Computed values

Within r2SCAN meta-GGA, Ti4Rh5Cu [P4/mmm] is found to have a bare plasma frequency ω_pl of 3.80 eV, an RMS Fermi velocity of 3.39 ×10⁵ m/s, a product of resistivity and mean free path of 12.2 ×10⁻¹⁶ Ω m², a ħω_p,min of 1.92 eV, a largest intraband plasma frequency of 4.45 eV and a best-axis ρλ of 8.80 ×10⁻¹⁶ Ω m². Within r2SCAN meta-GGA, cubic LaCuZn₂ [F4̄3m] is found to have a bare plasma frequency ω_pl of 3.66 eV, an RMS Fermi velocity of 5.27 ×10⁵ m/s and a product of resistivity and mean free path of 20.4 ×10⁻¹⁶ Ω m². Within r2SCAN meta-GGA, orthorhombic LaPt₄Al [Cmmm] is found to have a bare plasma frequency ω_pl of 4.32 eV, an RMS Fermi velocity of 6.62 ×10⁵ m/s, a product of resistivity and mean free path of 18.7 ×10⁻¹⁶ Ω m², a ħω_p,min of 4.15 eV, a largest intraband plasma frequency of 4.54 eV and a best-axis ρλ of 16.9 ×10⁻¹⁶ Ω m². Within r2SCAN meta-GGA, tetragonal MnCoGe [P4/nmm] is found to have a bare plasma frequency ω_pl of 2.62 eV, an RMS Fermi velocity of 2.72 ×10⁵ m/s, a product of resistivity and mean free path of 24.3 ×10⁻¹⁶ Ω m², a ħω_p,min of 1.30 eV, a largest intraband plasma frequency of 3.08 eV and a best-axis ρλ of 19.0 ×10⁻¹⁶ Ω m². Within r2SCAN meta-GGA, triclinic Ti₂Ta₄Nb [P1̄] is found to have a bare plasma frequency ω_pl of 4.52 eV, an RMS Fermi velocity of 3.30 ×10⁵ m/s, a product of resistivity and mean free path of 8.74 ×10⁻¹⁶ Ω m², a ħω_p,min of 4.37 eV, a largest intraband plasma frequency of 4.71 eV and a best-axis ρλ of 8.19 ×10⁻¹⁶ Ω m². tetragonal Ba₄AmO₅ [I4] was studied in r2SCAN meta-GGA, where its bare plasma frequency ω_pl equals 0.49 eV, its RMS Fermi velocity equals 1.20 ×10⁵ m/s, its product of resistivity and mean free path equals 351 ×10⁻¹⁶ Ω m², its ħω_p,min equals 0.32 eV, its largest intraband plasma frequency equals 0.56 eV and its best-axis ρλ equals 277 ×10⁻¹⁶ Ω m². trigonal Y₂MnFeCl₂ [P3m1] was studied in r²SCAN+rVV10, where its bare plasma frequency ω_pl equals 1.82 eV, its RMS Fermi velocity equals 3.48 ×10⁵ m/s, its product of resistivity and mean free path equals 51.9 ×10⁻¹⁶ Ω m², its ħω_p,min equals 0.03 eV, its largest intraband plasma frequency equals 2.23 eV and its best-axis ρλ equals 34.6 ×10⁻¹⁶ Ω m². Mg14HfSb [Amm2] was studied in r2SCAN meta-GGA, where its bare plasma frequency ω_pl equals 4.32 eV, its RMS Fermi velocity equals 5.80 ×10⁵ m/s, its product of resistivity and mean free path equals 16.5 ×10⁻¹⁶ Ω m², its ħω_p,min equals 3.88 eV, its largest intraband plasma frequency equals 4.72 eV and its best-axis ρλ equals 14.4 ×10⁻¹⁶ Ω m². Within r2SCAN meta-GGA, tetragonal ZrPdCuSi₂ [I4̄m2] is found to have a bare plasma frequency ω_pl of 4.25 eV, an RMS Fermi velocity of 6.21 ×10⁵ m/s, a product of resistivity and mean free path of 17.5 ×10⁻¹⁶ Ω m², a ħω_p,min of 4.21 eV, a largest intraband plasma frequency of 4.26 eV and a best-axis ρλ of 16.8 ×10⁻¹⁶ Ω m². Within r²SCAN+rVV10, monoclinic Sr₆NiRh [C2/m] is found to have a bare plasma frequency ω_pl of 2.21 eV, an RMS Fermi velocity of 3.72 ×10⁵ m/s, a product of resistivity and mean free path of 39.8 ×10⁻¹⁶ Ω m², a ħω_p,min of 1.90 eV, a largest intraband plasma frequency of 2.65 eV and a best-axis ρλ of 28.0 ×10⁻¹⁶ Ω m². monoclinic La₃Ag₄Al₂ [C2/m] was studied in r2SCAN meta-GGA, where its bare plasma frequency ω_pl equals 3.18 eV, its RMS Fermi velocity equals 3.32 ×10⁵ m/s, its product of resistivity and mean free path equals 18.4 ×10⁻¹⁶ Ω m², its ħω_p,min equals 2.62 eV, its largest intraband plasma frequency equals 3.43 eV and its best-axis ρλ equals 16.2 ×10⁻¹⁶ Ω m². Within r2SCAN meta-GGA, monoclinic Sc₂TiTaN₄ [P2/m] is found to have a bare plasma frequency ω_pl of 5.97 eV, an RMS Fermi velocity of 6.48 ×10⁵ m/s, a product of resistivity and mean free path of 9.50 ×10⁻¹⁶ Ω m², a ħω_p,min of 5.21 eV, a largest intraband plasma frequency of 6.32 eV and a best-axis ρλ of 8.63 ×10⁻¹⁶ Ω m².